Calculated properties

La2Ir4GaAs3 (P-4m2)
functional: r²SCAN
N_4p(EF) of As in states/(eV·As atom): 0.26

Ti5S8 (Pm)
functional: r²SCAN+rVV10
N_3d(EF) of Ti in states/(eV·Ti atom): 0.97
N_3p(EF) of S in states/(eV·S atom): 0.11

La3RhTe2 (I4/mmm)
functional: r²SCAN+rVV10
N_5d(EF) of La in states/(eV·La atom): 0.98
N_4f(EF) of La in states/(eV·La atom): 0.076
N_4d(EF) of Rh in states/(eV·Rh atom): 0.28
N_5s(EF) of Te in states/(eV·Te atom): 0.002
N_5p(EF) of Te in states/(eV·Te atom): 0.044

Y3NiIn3Ge2 (P-62m)
functional: r²SCAN
N_4d(EF) of Y in states/(eV·Y atom): 0.66
N_3d(EF) of Ni in states/(eV·Ni atom): 0.79
N_5s(EF) of In in states/(eV·In atom): 0.071
N_5p(EF) of In in states/(eV·In atom): 0.24
N_4s(EF) of Ge in states/(eV·Ge atom): 0.042
N_4p(EF) of Ge in states/(eV·Ge atom): 0.21

Ba2Pt3AgSb4 (P-4m2)
functional: r²SCAN+rVV10
N_5d(EF) of Ba in states/(eV·Ba atom): 0.35
N_5d(EF) of Pt in states/(eV·Pt atom): 0.38
N_4d(EF) of Ag in states/(eV·Ag atom): 0.082
N_5s(EF) of Sb in states/(eV·Sb atom): 0.062
N_5p(EF) of Sb in states/(eV·Sb atom): 0.51

Ca3Zn2Ge2 (C2/m)
functional: r²SCAN
N_3d(EF) of Ca in states/(eV·Ca atom): 0.32
N_3d(EF) of Zn in states/(eV·Zn atom): 0.006
N_4s(EF) of Ge in states/(eV·Ge atom): 0.034
N_4p(EF) of Ge in states/(eV·Ge atom): 0.37

Y8C3Se3S (R-3m)
functional: r²SCAN
N_4d(EF) of Y in states/(eV·Y atom): 0.52
N_2p(EF) of C in states/(eV·C atom): 0.091
N_4p(EF) of Se in states/(eV·Se atom): 0.050
N_3p(EF) of S in states/(eV·S atom): 0.010

Y4MgPd5 (P4/mmm)
functional: r²SCAN
N_4d(EF) of Y in states/(eV·Y atom): 0.59
N_4d(EF) of Pd in states/(eV·Pd atom): 0.14

MgPdSn (Pnma)
functional: r²SCAN
N_4d(EF) of Pd in states/(eV·Pd atom): 0.17
N_5s(EF) of Sn in states/(eV·Sn atom): 0.051
N_5p(EF) of Sn in states/(eV·Sn atom): 0.45

FeCo7 (Cmmm)
functional: r²SCAN
N_3d(EF) of Fe in states/(eV·Fe atom): 0.43
N_3d(EF) of Co in states/(eV·Co atom): 0.47

Sr11Bi10 (I4/mmm)
functional: r²SCAN+rVV10
N_4d(EF) of Sr in states/(eV·Sr atom): 0.10
N_6s(EF) of Bi in states/(eV·Bi atom): 0.018
N_6p(EF) of Bi in states/(eV·Bi atom): 0.34

Yb3Pd2Ga9 (Immm)
functional: r²SCAN
N_5d(EF) of Yb in states/(eV·Yb atom): 0.29
N_4f(EF) of Yb in states/(eV·Yb atom): 1.59
N_4d(EF) of Pd in states/(eV·Pd atom): 0.18
N_4s(EF) of Ga in states/(eV·Ga atom): 0.020
N_4p(EF) of Ga in states/(eV·Ga atom): 0.17

LaSc3Al4 (Pmma)
functional: r²SCAN
N_5d(EF) of La in states/(eV·La atom): 0.89
N_4f(EF) of La in states/(eV·La atom): 0.086
N_3d(EF) of Sc in states/(eV·Sc atom): 0.80
N_3p(EF) of Al in states/(eV·Al atom): 0.19

Zr2Ni2Sn (Cmmm)
functional: r²SCAN
N_4d(EF) of Zr in states/(eV·Zr atom): 0.71
N_3d(EF) of Ni in states/(eV·Ni atom): 0.33
N_5s(EF) of Sn in states/(eV·Sn atom): 0.035
N_5p(EF) of Sn in states/(eV·Sn atom): 0.26

SrPd2InSn (P21/m)
functional: r²SCAN
N_4d(EF) of Sr in states/(eV·Sr atom): 0.58
N_4d(EF) of Pd in states/(eV·Pd atom): 0.25
N_5s(EF) of In in states/(eV·In atom): 0.050
N_5p(EF) of In in states/(eV·In atom): 0.72
N_5s(EF) of Sn in states/(eV·Sn atom): 0.066
N_5p(EF) of Sn in states/(eV·Sn atom): 0.66

Sc3Pd4Cd (R-3m)
functional: r²SCAN
N_3d(EF) of Sc in states/(eV·Sc atom): 0.81
N_4d(EF) of Pd in states/(eV·Pd atom): 0.19
N_4d(EF) of Cd in states/(eV·Cd atom): 0.010

Sr3Pd4Sn2As2 (P-3m1)
functional: r²SCAN
N_4d(EF) of Sr in states/(eV·Sr atom): 0.13
N_4d(EF) of Pd in states/(eV·Pd atom): 0.18
N_5s(EF) of Sn in states/(eV·Sn atom): 0.028
N_5p(EF) of Sn in states/(eV·Sn atom): 0.42
N_4s(EF) of As in states/(eV·As atom): 0.014
N_4p(EF) of As in states/(eV·As atom): 0.32

Ti5Ga6 (Immm)
functional: r²SCAN
N_3d(EF) of Ti in states/(eV·Ti atom): 0.85
N_4s(EF) of Ga in states/(eV·Ga atom): 0.016
N_4p(EF) of Ga in states/(eV·Ga atom): 0.15

ZrVSi (P4/nmm)
functional: r²SCAN
N_4d(EF) of Zr in states/(eV·Zr atom): 0.46
N_3d(EF) of V in states/(eV·V atom): 0.72
N_3p(EF) of Si in states/(eV·Si atom): 0.057

Sr2Ag4SnBi3 (P-4m2)
functional: r²SCAN+rVV10
N_4d(EF) of Sr in states/(eV·Sr atom): 0.21
N_4d(EF) of Ag in states/(eV·Ag atom): 0.071
N_5s(EF) of Sn in states/(eV·Sn atom): 0.080
N_5p(EF) of Sn in states/(eV·Sn atom): 0.43
N_6s(EF) of Bi in states/(eV·Bi atom): 0.017
N_6p(EF) of Bi in states/(eV·Bi atom): 0.46

Nb2Co3Ru3 (Pmmm)
functional: r²SCAN
N_4d(EF) of Nb in states/(eV·Nb atom): 0.42
N_3d(EF) of Co in states/(eV·Co atom): 0.75
N_4d(EF) of Ru in states/(eV·Ru atom): 0.91

Sc6Rh2O (P21/c)
functional: r²SCAN
N_3d(EF) of Sc in states/(eV·Sc atom): 0.82
N_4d(EF) of Rh in states/(eV·Rh atom): 0.27
N_2p(EF) of O in states/(eV·O atom): 0.021

La4AgAu3 (Pmm2)
functional: r²SCAN
N_5d(EF) of La in states/(eV·La atom): 0.85
N_4f(EF) of La in states/(eV·La atom): 0.10
N_4d(EF) of Ag in states/(eV·Ag atom): 0.033
N_5d(EF) of Au in states/(eV·Au atom): 0.043

Sr5Mg4Ga (P4/mmm)
functional: r²SCAN
N_4d(EF) of Sr in states/(eV·Sr atom): 0.90
N_4s(EF) of Ga in states/(eV·Ga atom): 0.024
N_4p(EF) of Ga in states/(eV·Ga atom): 0.84